Calculated properties

1. polar orthorhombic (Pca21) HfO2 with Al on 12.5% of the cation sites, Ti on 6.25% of the cation sites and compensating vacancies on 3.12% of the O sites, stress-free, one quasi-random Hf26Al4Ti2O62 cell, uniform polarization reversal with oxygen crossing the cation planes, through Pbcm: DFT (LDA) (remark: the same calculation in r2SCAN+rVV10 missed its lab check; the polar phase is strongly distorted; real films switch at far lower fields) Ec,int from the path's maximum slope, forward direction 15.0 MV/cm, backward-switching intrinsic Ec, from the steepest gradient of the energy–polarization path 13.7 MV/cm
2. gas-phase reaction Sn(dmap)2 → Sn(dmap) + dmap, dmap: 1-dimethylamino-2-propoxo: ωB97M(2)//PBE0-D3(BJ) (remark: not checked against measurements) BDE_298 406.5 kJ/mol
3. hydroxylated (1̄11) face of monoclinic-phase HfO₂ with singly coordinated OH at 2.3 nm⁻² and bridging OH at 2.3 nm⁻², band of the bend of OH bonded to Hf (mixed with the torsion of OH bonded to Hf; the higher in wavenumber of 2 such; one mode per cell) at the reacting site after the step Mo(CO)6 → Mo(CO)5* + CO, A_cell = 1.3 nm²: r2SCAN+rVV10 (remark: not checked against measurements; the product may have lower forms) infrared band strength per cell for out-of-plane polarisation 13 km/mol
4. the reaction cyclo[CH(SiCl2)CHCHCHCH]* → cyclo[CH(SiCl)CHCHCHCH]* + Cl* on Si-terminated ZrSi2(021) (axes c < a < b): rev-vdW-DF2 transition-state Si–Cl bond length for the bond being broken 2.64 Å, absolute value of the transition-state imaginary frequency, frozen slab 97 1/cm, net atomic Bader charges summed over the adsorbate in the transition state -0.67 e, ΔZPE‡ (forward) 0.00 eV
5. SiMe3Cl adsorbed on fluorinated bixbyite In2O3(111), with 3.4 bridging F per nm², undissociated, 0.56 molecules/nm²: rev-vdW-DF2//r2SCAN+rVV10 (remark: not checked against measurements; at best metastable, as a reacted form is lower in r2SCAN+rVV10) adsorbate binding energy Eb (more negative = stronger binding) -0.78 eV
6. cleavage of the Si–Sn bond by aqueous HF₂⁻ in the SiH₂(OH)-SnH₃ cluster model of SiGeSn, adduct-free direct pathway, 1 M etchant, 3 added explicit waters: DLPNO-CCSD(T)/CBS//B3LYP-D4 plus ωB97M-V/SMD solvation (remark: this method missed its lab check) Gibbs free energy barrier at 25 °C (largest rise from the reactants or any preceding minimum) 68.8 kJ/mol, log10 of the per-bond transition state theory rate in s⁻¹ at 25 °C in 1 M etchant 0.7
7. α-cristobalite SiO2(101) with 2.4 OSiMe3 and 2.4 OH per nm², O atom (in O3; bonded to O, and to C of the surface; accepting an H bond from O) of reacted O3 (turned into CH3O3 (with CH3 from the slab, on Si)), coverage 0.61 per nm²: HSE06 ΔSCF on r2SCAN+rVV10 geometries (remark: not checked against measurements; one of several forms of this termination; other products may be lower; less sure, as electrons probably drifted into a level that the hole pulls down) core-level O 1s binding-energy shift (relative to O bonded to 2 O in gaseous O3) -8.43 eV
8. non-crystalline In-Ga oxide of metal composition In:Ga = 1:2, O atom (bonded to 3 Ga; 3.58 Å from the defect) at an O vacancy holding one H (charge -1; as H on metal; the missing O was bonded to 4 Ga; nearest metals Ga at 1.7 Å, Ga at 2.0 Å, Ga at 2.2 Å, Ga at 2.2 Å and Ga at 3.3 Å): DFT (r2SCAN) (remark: not checked against measurements; a learned potential made the glass; it may ionize in a larger cell; metals trap two of the electrons, and in HSE06 such forms are almost never as stable as charge +1; without the cell's charged background, about 0.2 eV higher per unit of positive charge; with the core hole its sign may differ) initial-state ΔBE(O 1s) vs. the O mean in the defect-free film 0.59 eV, defect-induced initial-state shift in the O 1s binding energy of the same atom 0.10 eV
9. aqueous conversion of [VOF3(H2O)]⁻ (square pyramidal, doublet) to [VOF3(H2O)2]⁻ (octahedral, doublet), balancing H2O in the liquid state: ωB97M-V/SMD//B3LYP-D4 with 12 explicit outer waters and a learned potential's vibrations (remark: not checked against measurements; unsure by about 10 kJ/mol) change in standard Gibbs free energy at 25 °C 12.0 kJ/mol
10. gas-phase reaction GeCl3(OtBu) → GeCl3(OH) + Me2C=CH2: CCSD(T)//PBE0-D3(BJ) (remark: not checked against measurements) molar enthalpy of reaction, Δ_rH_m, at 298 K 64.5 kJ/mol
11. vacant O site in amorphous In–Ga–Zn oxide (In:Ga:Zn = 3:1:1), number of atoms: 168, sample index: 7: HSE06 (relaxed in HSE06) (remark: a learned potential made the glass; not checked against measurements; corrected for the glass's own relaxation) long-range migration barrier from the lowest-energy site, charge state +2 0.82 eV
12. orthorhombic (Pca2_1) Hf₀.₅Zr₀.₅O₂(001) ferroelectric capacitor with W(110) electrodes at zero bias, 8 cation planes thick, ordered alloy, bcc W strained to fit the film, abrupt single-domain model, polarization counted from cubic fluorite, with Ta in place of all the outermost cations and 1/2 O added for each outermost cation at its top interface, at the top electrode: LDA on r2SCAN+rVV10 geometries (remark: the same calculation in r2SCAN+rVV10 missed its lab check; includes any change in the interface's bonding) change in electron Schottky barrier height on polarization reversal (P away from minus toward the electrode) 0.68 eV
13. (112̄3)-twin boundary in WC-prototype TaN: DFT (r2SCAN) (remark: not checked against measurements) reversible work of separation into plain, relaxed crystal faces 3.88 J m⁻², W_sep (perfect crystal, cleaved on the boundary planes) 6.72 J m⁻²
14. Pt single atom + 21.8° 5/7 tilt GB (B-B bonds) in free-standing h-BN monolayer: rev-vdW-DF2 on r2SCAN+rVV10 geometries (remark: not checked against measurements) ΔE‡ for downward passage through the sheet, relative to the landing site on the upper face 3.30 eV, through-layer migration barrier for an atom landing on the lower face, relative to its landing site 3.31 eV
15. a-Ta₂O₅ with a surface OH coverage of 4.7 per nm², MoO2Cl2 adsorbed, slab cell with a surface area of 1.27 nm²: transition-state theory on rev-vdW-DF2//r2SCAN+rVV10 (remark: not checked against measurements; includes a surface proton's move; one patch of a glass that a learned potential made; the slab has a lower form) activation energy of non-dissociative desorption at 250 °C (Arrhenius) 1.46 eV, log10 of the first-order rate constant for molecular desorption in s⁻¹ at 150 °C 1.2, log10 of the first-order rate constant for molecular desorption in s⁻¹ at 250 °C 4.6, log10 of the first-order rate constant for molecular desorption in s⁻¹ at 350 °C 6.8, log10 of the first-order rate constant for molecular desorption in s⁻¹ at 450 °C 8.5
16. rutile SnO2 in P42/mnm, Ga on Sn's site next to Nb on Sn's site, charge 0, atom: Nb with 6 O at 1.92 to 2.08 Å, part of the defect: DFT (r2SCAN) ground-state q_Bader(Nb) 2.88 e